Simulation summary

r²SCAN gives A15 Mo3Ge in No. 223 a transport spin polarization (negative if minority spins dominate) of 0.00 %, a smallest principal plasma frequency of 5.77 eV, a highest Drude plasma frequency along any direction of 5.77 eV, a ρ × λ of 9.5 10⁻¹⁶ Ω m², a ρ × λ (best axis) of 9.5 10⁻¹⁶ Ω m² and a worst-axis ρλ product of 9.5 10⁻¹⁶ Ω m². r²SCAN gives SrPdIn2 in No. 63 a transport spin polarization (negative if minority spins dominate) of 0.00 %, a smallest principal plasma frequency of 3.84 eV, a highest Drude plasma frequency along any direction of 4.74 eV, a ρ × λ of 18.6 10⁻¹⁶ Ω m², a ρ × λ (best axis) of 15.8 10⁻¹⁶ Ω m² and a worst-axis ρλ product of 21.8 10⁻¹⁶ Ω m². r²SCAN predicts that Ta3NbC4 in No. 65 has a transport spin polarization (negative if minority spins dominate) of 0.00 %, a smallest principal plasma frequency of 7.02 eV, a highest Drude plasma frequency along any direction of 7.48 eV, a ρ × λ of 8.2 10⁻¹⁶ Ω m², a ρ × λ (best axis) of 7.8 10⁻¹⁶ Ω m² and a worst-axis ρλ product of 8.7 10⁻¹⁶ Ω m². r²SCAN+rVV10 gives In3SbTe2 in No. 71 a transport spin polarization (negative if minority spins dominate) of 0.00 %, a root-mean-square band velocity at E_F of 11.66 10⁵ m/s, a smallest principal plasma frequency of 5.45 eV, a ρ × λ of 17.3 10⁻¹⁶ Ω m², a ρ × λ (best axis) of 14.8 10⁻¹⁶ Ω m² and a worst-axis ρλ product of 19.7 10⁻¹⁶ Ω m². r²SCAN predicts that Zr5CuSn3 in No. 193 has a transport spin polarization (negative if minority spins dominate) of 0.00 %, a smallest principal plasma frequency of 1.83 eV, a highest Drude plasma frequency along any direction of 3.62 eV, a ρ × λ of 21.0 10⁻¹⁶ Ω m², a ρ × λ (best axis) of 11.1 10⁻¹⁶ Ω m² and a worst-axis ρλ product of 37.8 10⁻¹⁶ Ω m². r²SCAN+rVV10 gives InSbSe4 in No. 10 a transport spin polarization (negative if minority spins dominate) of 0.00 %, a root-mean-square band velocity at E_F of 2.75 10⁵ m/s, a smallest principal plasma frequency of 0.73 eV, a ρ × λ of 186.0 10⁻¹⁶ Ω m², a ρ × λ (best axis) of 122.6 10⁻¹⁶ Ω m² and a worst-axis ρλ product of 285.2 10⁻¹⁶ Ω m². r²SCAN+rVV10 predicts that Bi3Te2Se2 in No. 12 has a transport spin polarization (negative if minority spins dominate) of 0.00 %, a root-mean-square band velocity at E_F of 7.00 10⁵ m/s, a smallest principal plasma frequency of 2.36 eV, a ρ × λ of 25.8 10⁻¹⁶ Ω m², a ρ × λ (best axis) of 16.3 10⁻¹⁶ Ω m² and a worst-axis ρλ product of 52.3 10⁻¹⁶ Ω m². r²SCAN gives CaAg4Al8 in No. 139 a transport spin polarization (negative if minority spins dominate) of 0.00 %, a smallest principal plasma frequency of 4.56 eV, a highest Drude plasma frequency along any direction of 4.67 eV, a ρ × λ of 19.4 10⁻¹⁶ Ω m², a ρ × λ (best axis) of 18.7 10⁻¹⁶ Ω m² and a worst-axis ρλ product of 19.8 10⁻¹⁶ Ω m². r²SCAN+rVV10 predicts that La4Sb3S in P2/c has a transport spin polarization (negative if minority spins dominate) of 0.00 %, a root-mean-square band velocity at E_F of 6.29 10⁵ m/s, a smallest principal plasma frequency of 2.93 eV, a ρ × λ of 34.0 10⁻¹⁶ Ω m², a ρ × λ (best axis) of 31.5 10⁻¹⁶ Ω m² and a worst-axis ρλ product of 35.6 10⁻¹⁶ Ω m². r²SCAN gives Mg2PtSi in No. 194 a transport spin polarization (negative if minority spins dominate) of 0.00 %, a smallest principal plasma frequency of 2.55 eV, a highest Drude plasma frequency along any direction of 5.43 eV, a ρ × λ of 20.1 10⁻¹⁶ Ω m², a ρ × λ (best axis) of 15.2 10⁻¹⁶ Ω m² and a worst-axis ρλ product of 55.1 10⁻¹⁶ Ω m². r²SCAN gives Mo2InN in No. 194 a transport spin polarization (negative if minority spins dominate) of 0.00 %, a smallest principal plasma frequency of 3.89 eV, a highest Drude plasma frequency along any direction of 4.17 eV, a ρ × λ of 14.0 10⁻¹⁶ Ω m², a ρ × λ (best axis) of 13.5 10⁻¹⁶ Ω m² and a worst-axis ρλ product of 14.2 10⁻¹⁶ Ω m². r²SCAN predicts that Nb2Ga3 in No. 83 has a transport spin polarization (negative if minority spins dominate) of 0.00 %, a smallest principal plasma frequency of 3.17 eV, a highest Drude plasma frequency along any direction of 3.39 eV, a ρ × λ of 18.3 10⁻¹⁶ Ω m², a ρ × λ (best axis) of 16.3 10⁻¹⁶ Ω m² and a worst-axis ρλ product of 19.5 10⁻¹⁶ Ω m². r²SCAN gives B20 CoSi in No. 198 a transport spin polarization (negative if minority spins dominate) of 0.00 %, a smallest principal plasma frequency of 0.88 eV, a highest Drude plasma frequency along any direction of 0.88 eV, a ρ × λ of 114.2 10⁻¹⁶ Ω m², a ρ × λ (best axis) of 114.2 10⁻¹⁶ Ω m² and a worst-axis ρλ product of 114.2 10⁻¹⁶ Ω m². r²SCAN predicts that NiBe2 in Fddd has a transport spin polarization (negative if minority spins dominate) of 0.00 %, a smallest principal plasma frequency of 3.51 eV, a highest Drude plasma frequency along any direction of 5.73 eV, a ρ × λ of 12.6 10⁻¹⁶ Ω m², a ρ × λ (best axis) of 9.7 10⁻¹⁶ Ω m² and a worst-axis ρλ product of 22.3 10⁻¹⁶ Ω m². r²SCAN predicts that Ni3InSn2 in No. 191 has a transport spin polarization (negative if minority spins dominate) of 0.00 %, a smallest principal plasma frequency of 3.07 eV, a highest Drude plasma frequency along any direction of 6.38 eV, a ρ × λ of 16.8 10⁻¹⁶ Ω m², a ρ × λ (best axis) of 9.6 10⁻¹⁶ Ω m² and a worst-axis ρλ product of 26.7 10⁻¹⁶ Ω m². r²SCAN gives Na3Sr3Cd in No. 44 a transport spin polarization (negative if minority spins dominate) of 0.00 %, a smallest principal plasma frequency of 3.17 eV, a highest Drude plasma frequency along any direction of 3.95 eV, a ρ × λ of 21.9 10⁻¹⁶ Ω m², a ρ × λ (best axis) of 18.3 10⁻¹⁶ Ω m² and a worst-axis ρλ product of 24.9 10⁻¹⁶ Ω m².